First-principles data

r2SCAN with HSE06 band edges gives a carbon dopant on a tin site (C_{Sn}) in half-Heusler hafnium nickel stannide (in the growth that favours it most) a defect formation energy with EF halfway between the VBM and CBM of 5.16 eV.
r2SCAN+rVV10 with HSE06 band edges predicts that a lithium dopant on a cadmium site (Li_{Cd}) in CdMg2Te3 (space group Cc) (in the growth that favours it most) (remark: further charges may be stable) has a defect formation energy with EF halfway between the VBM and CBM of 0.20 eV.
r2SCAN with HSE06 band edges predicts that Si on Mg's site in MgCdSi2P4 (space group I-4) (in the growth that favours it most) has a defect formation energy with EF halfway between the VBM and CBM of 1.02 eV.
r2SCAN+rVV10 with HSE06 band edges predicts that an arsenic dopant on a tellurium site (As_{Te}) in K2Te3 (dipotassium tritelluride) (space group Pnma) (site 4c at 0.38 0.25 0.19, in the growth that favours it most) (remark: further charges may be stable) has a defect formation energy with EF halfway between the VBM and CBM of 0.48 eV.
r2SCAN with HSE06 band edges gives O vacancy in Sr4Zr3TiO12 (space group P-1) (site 2i at 0.44 0.49 0.26, in the growth that favours it most) (remark: further charges may be stable) a defect formation energy with EF halfway between the VBM and CBM of -2.64 eV.
r2SCAN+rVV10 with HSE06 band edges gives an arsenic-on-aluminum antisite defect (As_{Al}) in Al2AsSb (space group I-42d) (in the growth that favours it most) a defect formation energy with EF halfway between the VBM and CBM of 2.30 eV.
r2SCAN with HSE06 band edges predicts that a magnesium dopant on a gallium site (Mg_{Ga}) in GaLaOS2 (space group Pbcm) (in the growth that favours it most) (remark: further charges may be stable) has a defect formation energy with EF halfway between the VBM and CBM of 0.08 eV.
r2SCAN+rVV10 with HSE06 band edges predicts that Cl on Se's site in Sb4(P2Se6)3 (space group P21/c) (site 4e at 0.16 0.65 0.11, in the growth that favours it most) (remark: further charges may be stable) has a defect formation energy with EF halfway between the VBM and CBM of 0.58 eV.
r2SCAN with HSE06 band edges gives a strontium dopant on a gold site (Sr_{Au}) in AuBaFS (space group Cmme) (in the growth that favours it most) (remark: further charges may be stable) a defect formation energy with EF halfway between the VBM and CBM of 2.45 eV.
r2SCAN+rVV10 with HSE06 band edges gives Se vacancy in Sb4Se3S3 (space group Pmc21) (site 2a at 0 0.05 0.69, in the growth that favours it most) (remark: further charges may be stable) a defect formation energy with EF halfway between the VBM and CBM of 0.66 eV.
r2SCAN with HSE06 band edges gives a lithium dopant on a magnesium site (Li_{Mg}) in pyrope (Al2Mg3O12Si3) (in the growth that favours it most) (remark: further charges may be stable) a defect formation energy with EF halfway between the VBM and CBM of -0.15 eV.
r2SCAN with HSE06 band edges gives a silver vacancy defect (Vac_{Ag}) in AgCuS (copper silver sulfide) (space group Cmcm) (in the growth that favours it most) a defect formation energy with EF halfway between the VBM and CBM of -0.06 eV.